| Crystal | Symmetry | System | Method | Remark | Result |
|---|---|---|---|---|---|
| rutile GeO2 | - | gold substitutional on germanium | DD-RSH-CAM | this charge state isn't settled | nearest-neighbour Au–O distance, charge state -2 2.09 Å; off-center distance of the Au dopant, charge state -2 0.00 Å |
| ferroelectric TaLiO3 | No. 161 | gold substitutional on lithium | DFT-r2SCAN | this charge state isn't settled | nearest-neighbour Au–O distance, charge state +2 2.15 Å; off-center distance of the Au dopant, charge state +2 0.08 Å |